At the SG4 level, stannite CZGeS (remark: without LO-TO splitting) shows a highest zone-center phonon of 371 cm-1. At the r²SCAN level, HfZr$_2$ (No. 191) shows a density of states within about 0.2 eV of the Fermi level of 0.701 states/eV per atom, a mean Fermi velocity of 3.728 10⁵ m/s, a Drude plasma energy (mean over directions) of 3.822 eV, a Drude plasma energy (in the basal plane) of 3.692 eV, a Drude plasma energy (along c) of 4.068 eV and a resistivity times mean free path, ρλ (mean over directions) of 15.25 10⁻¹⁶ Ω m². At the r²SCAN level, magnesium aluminium oxide spinel ([111] axis strained uniaxially by +2.4%) shows a theoretical smallest direct gap of 5.959 eV. According to HSE, ScZrTaO$_6$ (No. 102) (biaxially strained by +1.2% in the (001) plane) has a lattice constant a of 4.849 Å, a lattice constant c of 9.433 Å, a density of 6.186 g/cm³, a mean distance to the nearest neighbour of 2.017 Å, a shortest distance from Zr to its first shell of neighbours of 2.086 Å and a longest distance from Zr to its first shell of neighbours of 2.116 Å. At the r²SCAN+SOC level, TiIr$_7$ (No. 225) (biaxially strained by +2% in the (001) plane) shows a volume of 14.6 Å³/atom. At the GGA-PBEsol level, FrAu2CuTe2 (C2/m) shows a lowest optical phonon at the zone centre (negative if imaginary) of -36.77 cm⁻¹. At the HSE06+D3(BJ) level, Ca$_2$IrNi (No. 160) shows a volume of 24.6 Å³/atom. At the rigid-ion Morse (force field) level, Ca$_2$MgO$_3$ (No. 164) shows a volume of 12.2 Å³/atom. At the HSE06+D3(BJ) level, ThOHBr (No. 166) (at the lattice parameters of ThOHCl) shows a theoretical smallest direct gap of 4.882 eV. At the r²SCAN level, BaPb3Se4 (Cmmm) shows a lowest optical phonon at the zone centre (negative if imaginary) of -44.32 cm⁻¹. According to GGA-PBEsol, Ga$_3$Al$_2$P$_4$As (No. 160) has an electron effective mass of 0.35 m_e. At the HSE12 level, FrGaO$_2$ (No. 122) (-3.6% equibiaxial strain in (001), other strain components zero) shows a theoretical band gap of 5.49 eV. According to GGA-PBEsol, Al4SnSiTe2 (I-4) has a lowest optical phonon at the zone centre (negative if imaginary) of 61.36 cm⁻¹. At the r²SCAN level, NiCoSi$_2$ (No. 4) shows a density of 6.706 g/cm³, a mean distance to the nearest neighbour of 2.312 Å, a lattice constant a of 4.410 Å, a lattice constant b of 4.416 Å, a lattice constant c of 4.420 Å and a β of the conventional cell of 90.25 °. At the HISS level, TaTi$_2$Mo$_5$ (No. 139) shows a density of states within about 0.2 eV of the Fermi level of 0.771 states/eV per atom. According to DFT-LDA, HfSn$_2$S$_4$Se$_2$ (No. 164) has an electron effective mass of 0.42 m_e. At the PET-OMat-S+D3(BJ) (machine-learned potential) level, Zr$_3$SSe$_5$ (No. 156) (+2% equibiaxial strain in (0001), other strain components zero) shows a lowest optical phonon at the zone centre (negative if imaginary) of 23.87 cm⁻¹. At the HISS level, BeHg$_2$Se$_3$ (No. 36) shows an electron effective mass of 0.12 m_e. According to optB88-vdW, B27 titanium monosilicide has a density of states within about 0.2 eV of the Fermi level of 0.318 states/eV per atom. At the r²SCAN level, PtNi$_3$Ge$_2$ (No. 99) shows a volume of 12.9 Å³/atom. According to HSEsol, Cd$_6$ZnSe$_3$Te$_4$ (No. 160) has an electron effective mass of 0.10 m_e. According to AM05, AuAlS$_2$ (No. 140) has a density of states within about 0.2 eV of the Fermi level of 0.165 states/eV per atom. According to r²SCAN, In2Ga2S5Se (C2) (-4.5% uniaxial strain along [100]) has an energy relative to the unstrained cell of 12.73 meV/atom and a uniaxial stress, positive in tension of -4.547 GPa. At the GGA-PBEsol level, Li$_2$Ba$_2$ZrS$_5$ (No. 12) (remark: doubtful) shows a static dielectric constant of 33.5. According to mBEEF, Ba2TlSbO6 (I4/m) has a theoretical band gap of 0.64 eV. According to HSE, Ba$_2$FeH$_6$ (No. 225) has a formation energy of -0.51 eV/atom. At the M05 level, Sr$_2$CaTe$_3$ (No. 164) shows a theoretical band gap of 3.26 eV. At the r²SCAN+rVV10 level, GaSi$_2$HS (No. 156) shows an electron effective mass of 0.25 m_e. At the LAK level, ordered Mg$_{0.5}$Cd$_{0.5}$Y (No. 99) shows a volume of 28.4 Å³/atom. At the HISS level, Mo2WAl9 (Fmmm) shows a volume of 14.8 Å³/atom. According to SevenNet-0 (machine-learned potential), In2PAs (P3m1) (-2.4% biaxial strain in the (0001) plane) has a volume of 27.0 Å³/atom. According to EAM (force field), ordered W$_{0.75}$Mo$_{0.25}$ (No. 40) has a volume of 16.6 Å³/atom.